DFT results

* O7 Si2 Sr1 Ti1 (No. 63): r²SCAN mean atomic volume 12 Å³/atom
* tavorite-type iron(III) hydroxide sulfate (No. 15): r2SCAN+U mean atomic volume 11 Å³/atom
* TlYTe2 (P-3m1): r2SCAN+rVV10 G-modulus 19.3 GPa, elastic modulus 48.9 GPa
* Mn1 O5 Si1 V1 (No. 9): r2SCAN+U magnetization M 0.8 μB per atom
* Cu1 F5 Na1 (No. 4): r²SCAN magnetization M 0.0 μB per atom
* F7 Ir1 Sr1 (No. 12): r²SCAN mean atomic volume 15 Å³/atom
* I1 Mo1 Nb1 Te3 (No. 156): HSE06 calculated min. direct gap 0.67 eV
* indium selenochloride (No. 156): r2SCAN+rVV10 mean atomic volume 26 Å³/atom